Computed values

formula; space group; system; theory; remark; result
LaPd4Al3; R-3m, No. 166; -; DFT (r2SCAN); -; D(E) averaged from about 0.2 eV below to about 0.2 eV above E_F 0.471 states/eV per atom
BiTaO4; Cm; -; DFT (r2SCAN); without LO-TO splitting; maximum zone-center phonon frequency (no LO-TO splitting) 756 1/cm
Mg2V2IBr7; Cm, No. 8; -; BEEF-vdW; not the ground state; net magnetic moment μ 0.5 μB per atom
Mg2Au4Se5S3; P1; -; optPBE-vdW; doubtful; harmonic mean of the directional hole effective masses 0.893 m_0
TaMoAuPt; Pmmm; -; DFT (r2SCAN); -; minimum optical phonon frequency ω_min at the Γ point (imaginary modes negative) 73.95 1/cm
MgAg2SiS4; P-42m, No. 111; -; DFT (PBEsol); doubtful: two programs disagree under PBEsol; electron effective mass m* 0.35 m_0
CoRu3Pd4Si4; I-42m, No. 121; -; PET-OMat-S (machine-learned potential); -; enthalpy of formation -0.4 eV per atom
Pt2CuAl; P4/mmm; -; MACE-MPA-0 (machine-learned potential); -; mean atomic volume 14 Å3/atom
Cu2CdGeSe3Te; Cm, No. 8; -1% [010] uniaxial strain; DFT (r2SCAN); -; "a-axis lattice constant 8.327 Å; lattice parameter b 8.214 Å; unit-cell parameter c 7.007 Å; ρ 5.772 g/cc; average nearest-neighbour interatomic distance 2.461 Å; shortest Se nearest-neighbour distance 2.407 Å"
Na2CN2; C2/m; -; DFT (PBEsol); -; "minimum optical phonon frequency ω_min at the Γ point (imaginary modes negative) 128.1 1/cm; mean electronic dielectric constant ε_∞ 2.778; static refractive index n(0) averaged over directions 1.667"
TbRu2B2; I4/mmm; -; DFT (PBEsol); -; net magnetic moment μ 1.2 μB per atom
V2W3C5; Amm2, No. 38; -; DFT (PBEsol); -; "minimum optical phonon frequency ω_min at the Γ point (imaginary modes negative) 147.0 1/cm; electron-phonon coupling parameter 0.546; electronic mean free path ℓ at 300 K 3.815 nm"